Computed values

## Sr2La4Sn3O2 [I4/mmm], (101) surface, 9.7 Å film
HSE06 hybrid DFT results
calculated direct band gap: 0.358 eV

## orthorhombic Ir₂Si [Pnma], (001) surface plane, 3.8 Å thick layer
r²SCAN+SOC results
surface energy per unit area: 2.27 J m-2

## RuB2, (100) film, about 10 Å thick
HSE06 hybrid DFT results
WF: 5.05 eV

## Cu2ZnGeSe3Te [Amm2]
PET-OMat-S (machine-learned potential) results
Debye temperature (elastic): 245.4 K

## trigonal Hf₃NbS₈ [P3̄m1], neutral Sᵢ defect, 36-atom supercell, referenced to the pure elements
HSE06+D3(BJ) results
remark: doubtful: it includes the strain energy of another functional's geometry
E_form: 1.26 eV

## rhombohedral NaF₃ [R3̄m], (112̄0) surface plane, 7.4 Å thick layer
HLE17 results
calculated direct band gap: 2.622 eV

## Ba2InO3Cl [P4/nmm], (100) surface, 10.5 Å film
r²SCAN+D3(BJ)+SOC results
remark: doubtful: it includes the strain energy of another functional's geometry
surface energy per unit area: 0.92 J m-2

## Al6PAs5 [P-4m2], neutral As vacancy (site 1 of 3), 48-atom cell, from the pure elements
PBEsol+D3 results
remark: doubtful: it includes the strain energy of another functional's geometry
E_form: 4.12 eV